Computed values

aqueous [Sr(C2O4)(H2O)6], square antiprismatic, singlet, ligand bound by 2 carboxyl O; ligand, in any protonation state: oxalate by B3LYP-D4/C-PCM with 12 explicit outer waters -> mean bond length from Sr to the ligand's carboxyl O 2.586 Å, mean bond length from Sr to water 2.684 Å, number of hydrogen bonds donated to the outer waters 12, number of hydrogen bonds accepted from the outer waters 9